Simulation summary

LiSrAl$_{3}$N$_{4}$ (strontium lithium nitridoaluminate) (space group P$\bar{1}$) by r2SCAN meta-GGA → volume 11.5 Å³ per atom
Cs$_{24}$Pr$_{8}$GaSb$_{15}$O$_{48}$ (space group P3m1) by r2SCAN meta-GGA → volume 23.4 Å³ per atom
BiV3O9 (space group C2221) by r2SCAN meta-GGA → electronic permittivity by r2SCAN 4.41
Rh$_{3}$Cu$_{2}$Sb (space group P$\bar{6}$2m) by r2SCAN+rVV10 → volume 13.9 Å³ per atom